DFT results

crystal, symmetry, system, functional, result
Co2RhAl, P4/mmm, -, HSE06, average DOS within approximately ±0.2 eV of the Fermi level 0.265 states/eV per atom; spin polarization ratio near the Fermi energy -31.68 %; highest spin moment of any atom 2.195 Bohr magnetons
TiTaS2Se2, -, 2D sheet, MS2, average DOS within approximately ±0.2 eV of the Fermi level 0.484 states/eV per atom; spin polarization ratio near the Fermi energy 35.62 %; highest spin moment of any atom 0.295 Bohr magnetons
V3Mo5, Cmmm, -, PBEsol, average DOS within approximately ±0.2 eV of the Fermi level 0.530 states/eV per atom
VB, Pnma, -, TM, average DOS within approximately ±0.2 eV of the Fermi level 0.258 states/eV per atom
SrNiCoSn2, P4/nmm, on the lattice of SrNiIrSn2, r2SCAN, average DOS within approximately ±0.2 eV of the Fermi level 0.891 states/eV per atom
AlAuTi, P63/mmc, ε_biax = -1.5% in the (10-10) plane, r2SCAN+SOC, average DOS within approximately ±0.2 eV of the Fermi level 0.825 states/eV per atom; strain energy 5.811 meV atom⁻¹; average in-plane stress (tensile positive) -3.873 GPa
Cu5PtCo, R3m, +2.4% biaxial (0001) strain at constant perpendicular cell length, PBEsol, average DOS within approximately ±0.2 eV of the Fermi level 0.559 states/eV per atom; spin polarization ratio near the Fermi energy -37.67 %; highest spin moment of any atom 1.667 Bohr magnetons; average in-plane stress (tensile positive) 9.798 GPa
HfNi4Zn2Ge, P4/mmm, -, PBEsol, average DOS within approximately ±0.2 eV of the Fermi level 0.588 states/eV per atom